Calculated properties

rev-vdW-DF2//r²SCAN+rVV10 predicts that the etch step (*N)(*O)2Si(NH2) + HF(g) + NH3(g) → (*N)(*O)SiF(NH2) + *OH + NH3(g) (HF breaking the Si-O back bond, with NH3 as the proton's relay) on a-Si<sub>2</sub>N<sub>2</sub>O slab carrying 1.7 NH<sub>2</sub>, 3.4 OH and 3.4 NH per nm² of surface (Si site with initial bond lengths Si-O 1.63, 1.64 Å and Si-N 1.71, 1.72 Å, breaking the 1.63 Å bond, 1.18 nm² cell) (remark: not checked against measurements; one patch of a glass that a learned potential made; one site of one small amorphous model; the surface is metastable, as it has a lower form) has an energy of reaction for the most favourable site examined, with reactants and products at infinite separation of -0.49 eV.

r²SCAN+rVV10 predicts that the reaction Hf-O + HCl → Hf-Cl + H-O of one molecule with one Hf-O bond in amorphous Hf2Si2O5N2 (lowest found in a search over such bonds) (remark: this method missed its lab check on reaction energies; a learned potential made the glass; the search is unsure in glasses with a metal; the attacked bond doesn't fully break) has a product-state energy with the free molecule plus empty glass as the zero of energy (negative = more stable) of -1.92 eV.

optB88-vdW//rev-vdW-DF2 gives the reaction IrO(CH2CHCH2)* → Ir(CH2CHCH2)* + O* on Ir(100) (remark: this method puts whole depositions too far uphill) a Δ<sub>r</sub>E for separately adsorbed species of -0.12 eV.

rev-vdW-DF2 gives the reaction Ru(CH3CH(CH2)CH3)Cl3* + H* → RuCl3* + CH3CH(CH3)CH3* on Al/Ru-terminated RuAl(110) (remark: this method puts whole depositions too far uphill) a Δ<sub>r</sub>E for separately adsorbed species of 0.53 eV.

rev-vdW-DF2 on r²SCAN+rVV10 geometries gives the reaction Al-O + H2S → Al-SH + H-O of one molecule with one Al-O bond in vitreous LaAlO<sub>3</sub> (minimum encountered when sampling such bonds) (remark: the same calculation in r2SCAN+rVV10 missed its lab check on reaction energies; a learned potential made the glass; the search is unsure in glasses with a metal; the attacked bond doesn't fully break; includes a lasting rearrangement of the glass) a product-state energy with the free molecule plus empty glass as the zero of energy (negative = more stable) of 0.21 eV.

r²SCAN+rVV10 gives the reaction Na-O + NH3 → Na-NH2 + H-O of one molecule with one Na-O bond in vitreous Na<sub>2</sub>Si<sub>2</sub>O<sub>5</sub> (scissile Na–O bond of 2.2 Å, picked for low TS and product energy, attacked Na bound to 3 O, leaving O bound to 1 Si and 2 Na at angles of 87° and 145° to the bond) (remark: this method missed its lab check on reaction energies; a learned potential made the glass; other bonds change too; the search is unsure in glasses with a metal; includes a lasting rearrangement of the glass) a product-state energy with the free molecule plus empty glass as the zero of energy (negative = more stable) of 0.24 eV.

rev-vdW-DF2 gives N<sub>2</sub>H<sub>4</sub>* → NH<sub>2</sub>NH* + H* on Ru(0001) at a MeCp precoverage of 1.9 nm⁻² (periodic surface cell of 1.59 square nanometres) (remark: not checked against measurements) a Δ<sub>r</sub>E for separately adsorbed species of -0.99 eV.

rev-vdW-DF2 gives Rh(CH<sub>2</sub>CHCH<sub>2</sub>)(CH<sub>2</sub>CHCH)* → Rh(CH<sub>2</sub>CHCH<sub>2</sub>)* + CH<sub>2</sub>CHCH* on the (110) face of RhAl, Al/Rh-terminated, with 3.0 I nm⁻² preadsorbed (periodic surface cell of 1.01 square nanometres) (remark: this method puts whole depositions too far uphill) a Δ<sub>r</sub>E for separately adsorbed species of 0.17 eV.